Calculated properties

Mn(CO)3 + OH dissociation channel of the isolated Mn(OH)(CO)3 molecule
functional: B2GP-PLYP-D3(BJ)//ωB97X-D3(BJ)
remark: not checked against measurements; the double hybrid and the other functionals disagree; spin-contaminated
bond dissociation energy at 0 K: 5.18 eV

RuCl + O channel of gas-phase RuOCl dissociation
functional: ωB97M-V//ωB97X-D3(BJ)
remark: not checked against measurements; unsure, as CCSD(T) disagrees; a ground state's spin is unsure
bond dissociation energy at 0 K: 4.37 eV

the gas-phase dissociation Fe(CO)(NO) → Fe(CO) + NO
functional: PBE0-D3(BJ)//ωB97X-D3(BJ)
remark: not checked against measurements; the double hybrid and the other functionals disagree; a ground state's spin is unsure
bond dissociation energy at 0 K: 2.31 eV

the gas-phase dissociation WF5(SH) → WF5 + SH
functional: r2SCAN-D4//ωB97X-D3(BJ)
remark: not checked against measurements
bond dissociation energy at 0 K: 2.67 eV